Calculations on ordered AuCd0.75Zn0.25 (#164) with r²SCAN yield a current spin polarization P (majority minus minority) of 0.00 %, a smallest principal plasma frequency of 6.20 eV, a ħω_p (largest principal component) of 7.61 eV, a resistivity × mean free path (ρλ) of 11.0 10⁻¹⁶ Ω m², a minimum ρλ over the transport axes of 10.0 10⁻¹⁶ Ω m² and a worst-axis ρλ product of 13.5 10⁻¹⁶ Ω m².

Calculations on HgCd2 (#194) with r²SCAN+rVV10 yield a current spin polarization P (majority minus minority) of 0.00 %, a root mean square Fermi velocity of 12.40 10⁵ m/s, a smallest principal plasma frequency of 6.97 eV, a resistivity × mean free path (ρλ) of 12.4 10⁻¹⁶ Ω m², a minimum ρλ over the transport axes of 12.3 10⁻¹⁶ Ω m² and a worst-axis ρλ product of 12.7 10⁻¹⁶ Ω m².

With r²SCAN, we obtain for YMoN2 (Pnma) a current spin polarization P (majority minus minority) of 0.00 %, a smallest principal plasma frequency of 1.65 eV, a ħω_p (largest principal component) of 2.34 eV, a resistivity × mean free path (ρλ) of 68.0 10⁻¹⁶ Ω m², a minimum ρλ over the transport axes of 48.4 10⁻¹⁶ Ω m² and a worst-axis ρλ product of 87.0 10⁻¹⁶ Ω m².

With r²SCAN, we obtain for ordered AgCd0.75Zn0.25 (#123) a current spin polarization P (majority minus minority) of 0.00 %, a smallest principal plasma frequency of 8.25 eV, a ħω_p (largest principal component) of 8.70 eV, a resistivity × mean free path (ρλ) of 9.8 10⁻¹⁶ Ω m², a minimum ρλ over the transport axes of 9.4 10⁻¹⁶ Ω m² and a worst-axis ρλ product of 10.8 10⁻¹⁶ Ω m².

Calculations on CdIn2Sn (#123) with r²SCAN+rVV10 yield a current spin polarization P (majority minus minority) of 0.00 %, a root mean square Fermi velocity of 14.09 10⁵ m/s, a smallest principal plasma frequency of 9.08 eV, a resistivity × mean free path (ρλ) of 8.5 10⁻¹⁶ Ω m², a minimum ρλ over the transport axes of 8.4 10⁻¹⁶ Ω m² and a worst-axis ρλ product of 8.5 10⁻¹⁶ Ω m².

With r²SCAN, we obtain for PdGe (#63) a current spin polarization P (majority minus minority) of 0.00 %, a smallest principal plasma frequency of 4.79 eV, a ħω_p (largest principal component) of 6.69 eV, a resistivity × mean free path (ρλ) of 11.9 10⁻¹⁶ Ω m², a minimum ρλ over the transport axes of 9.5 10⁻¹⁶ Ω m² and a worst-axis ρλ product of 17.9 10⁻¹⁶ Ω m².

With r²SCAN, we obtain for In3Sn (Pm-3m) a current spin polarization P (majority minus minority) of 0.00 %, a smallest principal plasma frequency of 9.93 eV, a ħω_p (largest principal component) of 9.93 eV, a resistivity × mean free path (ρλ) of 7.6 10⁻¹⁶ Ω m², a minimum ρλ over the transport axes of 7.6 10⁻¹⁶ Ω m² and a worst-axis ρλ product of 7.6 10⁻¹⁶ Ω m².

Calculations on KSr3Ti2Ta2O12 (#115) with r²SCAN yield a current spin polarization P (majority minus minority) of 0.00 %, a smallest principal plasma frequency of 2.57 eV, a ħω_p (largest principal component) of 2.61 eV, a resistivity × mean free path (ρλ) of 29.8 10⁻¹⁶ Ω m², a minimum ρλ over the transport axes of 29.8 10⁻¹⁶ Ω m² and a worst-axis ρλ product of 29.8 10⁻¹⁶ Ω m².

Calculations on LaFe4P12 (Im-3) with r²SCAN yield a current spin polarization P (majority minus minority) of 0.00 %, a smallest principal plasma frequency of 1.63 eV, a ħω_p (largest principal component) of 1.63 eV, a resistivity × mean free path (ρλ) of 36.6 10⁻¹⁶ Ω m², a minimum ρλ over the transport axes of 36.6 10⁻¹⁶ Ω m² and a worst-axis ρλ product of 36.6 10⁻¹⁶ Ω m².

Calculations on delta-WN with r²SCAN yield a current spin polarization P (majority minus minority) of 0.00 %, a smallest principal plasma frequency of 8.43 eV, a ħω_p (largest principal component) of 8.79 eV, a resistivity × mean free path (ρλ) of 5.2 10⁻¹⁶ Ω m², a minimum ρλ over the transport axes of 5.1 10⁻¹⁶ Ω m² and a worst-axis ρλ product of 5.3 10⁻¹⁶ Ω m².

With r²SCAN, we obtain for AuZn2 (Pnma) a current spin polarization P (majority minus minority) of 0.00 %, a smallest principal plasma frequency of 6.71 eV, a ħω_p (largest principal component) of 8.59 eV, a resistivity × mean free path (ρλ) of 10.1 10⁻¹⁶ Ω m², a minimum ρλ over the transport axes of 8.7 10⁻¹⁶ Ω m² and a worst-axis ρλ product of 12.6 10⁻¹⁶ Ω m².

With r²SCAN+rVV10, we obtain for MgSb2 (#71) a current spin polarization P (majority minus minority) of 0.00 %, a root mean square Fermi velocity of 8.67 10⁵ m/s, a smallest principal plasma frequency of 4.84 eV, a resistivity × mean free path (ρλ) of 16.3 10⁻¹⁶ Ω m², a minimum ρλ over the transport axes of 12.6 10⁻¹⁶ Ω m² and a worst-axis ρλ product of 19.5 10⁻¹⁶ Ω m².

Calculations on Te4I (R-3m) with r²SCAN yield a current spin polarization P (majority minus minority) of 0.00 %, a smallest principal plasma frequency of 5.36 eV, a ħω_p (largest principal component) of 7.24 eV, a resistivity × mean free path (ρλ) of 11.1 10⁻¹⁶ Ω m², a minimum ρλ over the transport axes of 9.7 10⁻¹⁶ Ω m² and a worst-axis ρλ product of 15.4 10⁻¹⁶ Ω m².

With r²SCAN, we obtain for L12-ordered AgAu3 a current spin polarization P (majority minus minority) of 0.00 %, a smallest principal plasma frequency of 8.53 eV, a ħω_p (largest principal component) of 8.53 eV, a resistivity × mean free path (ρλ) of 9.6 10⁻¹⁶ Ω m², a minimum ρλ over the transport axes of 9.6 10⁻¹⁶ Ω m² and a worst-axis ρλ product of 9.6 10⁻¹⁶ Ω m².

With r²SCAN, we obtain for MgCu4Sn (#216) a current spin polarization P (majority minus minority) of 0.00 %, a smallest principal plasma frequency of 4.27 eV, a ħω_p (largest principal component) of 4.27 eV, a resistivity × mean free path (ρλ) of 23.3 10⁻¹⁶ Ω m², a minimum ρλ over the transport axes of 23.3 10⁻¹⁶ Ω m² and a worst-axis ρλ product of 23.3 10⁻¹⁶ Ω m².

Calculations on PaRuGe (P21/m) with r²SCAN yield a current spin polarization P (majority minus minority) of 0.00 %, a smallest principal plasma frequency of 1.84 eV, a ħω_p (largest principal component) of 2.77 eV, a resistivity × mean free path (ρλ) of 23.0 10⁻¹⁶ Ω m², a minimum ρλ over the transport axes of 14.0 10⁻¹⁶ Ω m² and a worst-axis ρλ product of 36.0 10⁻¹⁶ Ω m².

With r²SCAN+rVV10, we obtain for SnBi (Fm-3m) a current spin polarization P (majority minus minority) of 0.00 %, a root mean square Fermi velocity of 14.42 10⁵ m/s, a smallest principal plasma frequency of 9.32 eV, a resistivity × mean free path (ρλ) of 8.5 10⁻¹⁶ Ω m², a minimum ρλ over the transport axes of 8.5 10⁻¹⁶ Ω m² and a worst-axis ρλ product of 8.5 10⁻¹⁶ Ω m².

With r²SCAN, we obtain for AgGa3 (R-3m) a current spin polarization P (majority minus minority) of 0.00 %, a smallest principal plasma frequency of 6.62 eV, a ħω_p (largest principal component) of 9.42 eV, a resistivity × mean free path (ρλ) of 9.1 10⁻¹⁶ Ω m², a minimum ρλ over the transport axes of 7.7 10⁻¹⁶ Ω m² and a worst-axis ρλ product of 13.8 10⁻¹⁶ Ω m².

With r²SCAN, we obtain for SnTa2Se4 (#166) a current spin polarization P (majority minus minority) of 0.00 %, a smallest principal plasma frequency of 2.42 eV, a ħω_p (largest principal component) of 3.99 eV, a resistivity × mean free path (ρλ) of 19.7 10⁻¹⁶ Ω m², a minimum ρλ over the transport axes of 15.2 10⁻¹⁶ Ω m² and a worst-axis ρλ product of 48.3 10⁻¹⁶ Ω m².

Calculations on KAu11Ga20 (#99) with r²SCAN+rVV10 yield a current spin polarization P (majority minus minority) of 0.00 %, a root mean square Fermi velocity of 8.43 10⁵ m/s, a resistivity × mean free path (ρλ) of 16.0 10⁻¹⁶ Ω m², a minimum ρλ over the transport axes of 11.7 10⁻¹⁶ Ω m² and a ħω_p (largest principal component) of 6.10 eV.

Calculations on Ta3Te4 (P63/m) with r²SCAN+rVV10 yield a current spin polarization P (majority minus minority) of 0.00 %, a root mean square Fermi velocity of 2.94 10⁵ m/s, a smallest principal plasma frequency of 0.63 eV, a resistivity × mean free path (ρλ) of 40.9 10⁻¹⁶ Ω m², a minimum ρλ over the transport axes of 15.0 10⁻¹⁶ Ω m² and a worst-axis ρλ product of 306.5 10⁻¹⁶ Ω m².

Calculations on ThCu5Sn (#62) with r²SCAN+rVV10 yield a current spin polarization P (majority minus minority) of 0.00 %, a root mean square Fermi velocity of 3.04 10⁵ m/s, a smallest principal plasma frequency of 1.58 eV, a resistivity × mean free path (ρλ) of 35.6 10⁻¹⁶ Ω m², a minimum ρλ over the transport axes of 29.0 10⁻¹⁶ Ω m² and a worst-axis ρλ product of 57.7 10⁻¹⁶ Ω m².

Calculations on CsHf2Zr4As3Te6 (#12) with r²SCAN yield a current spin polarization P (majority minus minority) of 0.00 %, a smallest principal plasma frequency of 0.21 eV, a ħω_p (largest principal component) of 3.73 eV, a resistivity × mean free path (ρλ) of 31.5 10⁻¹⁶ Ω m², a minimum ρλ over the transport axes of 20.9 10⁻¹⁶ Ω m² and a root mean square Fermi velocity of 5.44 10⁵ m/s.

Calculations on Ta2CN (#194) with r²SCAN yield a current spin polarization P (majority minus minority) of 0.00 %, a smallest principal plasma frequency of 4.46 eV, a ħω_p (largest principal component) of 4.96 eV, a resistivity × mean free path (ρλ) of 11.4 10⁻¹⁶ Ω m², a minimum ρλ over the transport axes of 11.0 10⁻¹⁶ Ω m² and a worst-axis ρλ product of 11.6 10⁻¹⁶ Ω m².

Calculations on LiHf3S6 (#164) with r²SCAN+rVV10 yield a current spin polarization P (majority minus minority) of 0.00 %, a root mean square Fermi velocity of 4.80 10⁵ m/s, a smallest principal plasma frequency of 0.24 eV, a resistivity × mean free path (ρλ) of 32.6 10⁻¹⁶ Ω m², a minimum ρλ over the transport axes of 21.8 10⁻¹⁶ Ω m² and a ħω_p,a of 3.35 eV.

With r²SCAN, we obtain for delta-HfN a current spin polarization P (majority minus minority) of 0.00 %, a smallest principal plasma frequency of 9.34 eV, a ħω_p (largest principal component) of 9.34 eV, a resistivity × mean free path (ρλ) of 6.6 10⁻¹⁶ Ω m², a minimum ρλ over the transport axes of 6.6 10⁻¹⁶ Ω m² and a worst-axis ρλ product of 6.6 10⁻¹⁶ Ω m².

Calculations on PbP (#225) with r²SCAN yield a current spin polarization P (majority minus minority) of 0.00 %, a smallest principal plasma frequency of 8.34 eV, a ħω_p (largest principal component) of 8.34 eV, a resistivity × mean free path (ρλ) of 9.7 10⁻¹⁶ Ω m², a minimum ρλ over the transport axes of 9.7 10⁻¹⁶ Ω m² and a worst-axis ρλ product of 9.7 10⁻¹⁶ Ω m².

With r²SCAN, we obtain for Tm2NiGe6 (#64) a current spin polarization P (majority minus minority) of 0.00 %, a smallest principal plasma frequency of 1.53 eV, a ħω_p (largest principal component) of 2.65 eV, a resistivity × mean free path (ρλ) of 42.6 10⁻¹⁶ Ω m², a minimum ρλ over the transport axes of 33.0 10⁻¹⁶ Ω m² and a worst-axis ρλ product of 94.4 10⁻¹⁶ Ω m².

Calculations on Cu3Sb (Fm-3m) with r²SCAN yield a current spin polarization P (majority minus minority) of 0.00 %, a smallest principal plasma frequency of 4.79 eV, a ħω_p (largest principal component) of 4.79 eV, a resistivity × mean free path (ρλ) of 16.7 10⁻¹⁶ Ω m², a minimum ρλ over the transport axes of 16.7 10⁻¹⁶ Ω m² and a worst-axis ρλ product of 16.7 10⁻¹⁶ Ω m².

With r²SCAN, we obtain for Lu3S4 (#65) a current spin polarization P (majority minus minority) of 0.00 %, a smallest principal plasma frequency of 3.41 eV, a ħω_p (largest principal component) of 4.31 eV, a resistivity × mean free path (ρλ) of 25.4 10⁻¹⁶ Ω m², a minimum ρλ over the transport axes of 22.7 10⁻¹⁶ Ω m² and a worst-axis ρλ product of 31.3 10⁻¹⁶ Ω m².

Calculations on LiAg2Sb (Fm-3m) with r²SCAN yield a current spin polarization P (majority minus minority) of 0.00 %, a smallest principal plasma frequency of 2.94 eV, a ħω_p (largest principal component) of 2.94 eV, a resistivity × mean free path (ρλ) of 51.5 10⁻¹⁶ Ω m², a minimum ρλ over the transport axes of 51.5 10⁻¹⁶ Ω m² and a worst-axis ρλ product of 51.5 10⁻¹⁶ Ω m².

Calculations on Sc7Ni2Ga (P42/nmc) with r²SCAN yield a current spin polarization P (majority minus minority) of 0.00 %.